Compound & Symmetry & Case & Functional & Remark & Result \\
\hline
GaZn$_{2}$CuSe$_{4}$ & R3m & Al incorporated on the Zn sublattice (AlZn) (site 1 of 2), under +1% of biaxial strain in the (0001) plane (on the ordered crystal's own axes), 25% Al & GGA-PBEsol & - & electronic DOS in a window of about ±0.4 eV centered on the Fermi energy 0.302 states/eV per atom \\
Hf$_{2}$CO & R$\bar{3}$m & - & r²SCAN & - & electronic DOS in a window of about ±0.4 eV centered on the Fermi energy 0.258 states/eV per atom \\
ZrTiCN & P4mm & - & WC & - & electronic DOS in a window of about ±0.4 eV centered on the Fermi energy 0.267 states/eV per atom \\
Ga$_{3}$N$_{2}$P & P6$_{3}$mc & C incorporated on the N sublattice (CN) (site 1 of 2), 8.33% C & DFT-LDA & - & electronic DOS in a window of about ±0.4 eV centered on the Fermi energy 0.064 states/eV per atom \\
AlB2-type Al$_{2}$Th & - & neutral interstitial Th (Th$_\text{i}$), 36-atom cell & r²SCAN & - & electronic DOS in a window of about ±0.4 eV centered on the Fermi energy 0.556 states/eV per atom \\
Au2BrI & Amm2 & - & r²SCAN & - & electronic DOS in a window of about ±0.4 eV centered on the Fermi energy 0.135 states/eV per atom \\
NbMoO4 & - & sheet & optB88-vdW & doubtful & electronic DOS in a window of about ±0.4 eV centered on the Fermi energy 0.319 states/eV per atom \\
RhLaGe$_{3}$ & I4mm & - & r²SCAN & - & electronic DOS in a window of about ±0.4 eV centered on the Fermi energy 0.317 states/eV per atom \\
B2 RuAl & Pm-3m & neutral Al-on-Ru antisite, 32-atom cell & r²SCAN & - & electronic DOS in a window of about ±0.4 eV centered on the Fermi energy 0.590 states/eV per atom \\
Al$_{4}$NiRu & R$\bar{3}$m & Pd incorporated on the Ru sublattice (PdRu), 1 in 4 & LAK & - & electronic DOS in a window of about ±0.4 eV centered on the Fermi energy 0.449 states/eV per atom \\
ZrHf$_{2}$C$_{3}$ & Immm & - & GGA-PBEsol & - & electronic DOS in a window of about ±0.4 eV centered on the Fermi energy 0.155 states/eV per atom; direction-averaged Drude plasma frequency 3.371 eV; direction-averaged ρλ 28.81 10⁻¹⁶ Ω m²; enthalpy of mixing ΔH$_{mix}$ from the Fm$\bar{3}$m end members ZrC and HfC 3.259 meV atom⁻¹ \\
Pd$_{2}$ThSi$_{2}$ & I4/mmm & Ni incorporated on the Pd sublattice (NiPd), 1 in 10 & r²SCAN & - & electronic DOS in a window of about ±0.4 eV centered on the Fermi energy 0.459 states/eV per atom \\
AuPd & R$\bar{3}$m & - & GGA-PBEsol & doubtful & electronic DOS in a window of about ±0.4 eV centered on the Fermi energy 0.653 states/eV per atom \\
TiSi2TaC4 & P3m1 & - & GGA-PBE & - & electronic DOS in a window of about ±0.4 eV centered on the Fermi energy 0.253 states/eV per atom \\
LiCo2 & P63/mmc & - & GGA-PBE & - & electronic DOS in a window of about ±0.4 eV centered on the Fermi energy 0.992 states/eV per atom; spin polarization P close to the Fermi level -63.16 %; maximum site-projected spin moment 1.650 μ_B \\
Ti$_{3}$ZrSi$_{8}$ & C222 & - & r²SCAN & - & electronic DOS in a window of about ±0.4 eV centered on the Fermi energy 0.329 states/eV per atom \\
W$_{2}$Nb & I4/mmm & under -1.6% of biaxial strain in the (001) plane & GGA-PBE & - & electronic DOS in a window of about ±0.4 eV centered on the Fermi energy 0.438 states/eV per atom \\
Sn$_{4}$PdFe & I422 & - & GGA-PBE & - & electronic DOS in a window of about ±0.4 eV centered on the Fermi energy 0.577 states/eV per atom; spin polarization P close to the Fermi level -24.93 %; maximum site-projected spin moment 1.470 μ_B \\
CuNaAs & P6$_{3}$/mmc & neutral vacancy on the As sublattice (VAs), 24-atom cell & GGA-PBE & doubtful & electronic DOS in a window of about ±0.4 eV centered on the Fermi energy 0.508 states/eV per atom \\
BaCs & Pm$\bar{3}$m & - & GGA-PBE & - & electronic DOS in a window of about ±0.4 eV centered on the Fermi energy 1.229 states/eV per atom; Voigt–Reuss–Hill shear modulus 8.19 GPa; Hill-averaged Young's modulus 18.86 GPa; mixing energy relative to Ba and Cs in the Im$\bar{3}$m structure 238.4 meV atom⁻¹; ν$_{H}$ 0.151; polycrystalline longitudinal sound velocity 2.425 km/s \\
VFe$_{2}$N$_{3}$ & P3m1 & neutral interstitial C (C$_\text{i}$), 24-atom cell & GGA-PBEsol & doubtful & electronic DOS in a window of about ±0.4 eV centered on the Fermi energy 0.594 states/eV per atom \\
Cd2SSe & P4/mmm & neutral S vacancy, 32-atom cell & r²SCAN & - & electronic DOS in a window of about ±0.4 eV centered on the Fermi energy 0.120 states/eV per atom \\
Bi$_{2}$SnSe$_{3}$ & Immm & - & GGA-PBEsol & - & electronic DOS in a window of about ±0.4 eV centered on the Fermi energy 0.471 states/eV per atom \\
Ti$_{2}$Se$_{2}$STe & P3m1 & - & rev-vdW-DF2 & - & electronic DOS in a window of about ±0.4 eV centered on the Fermi energy 0.632 states/eV per atom \\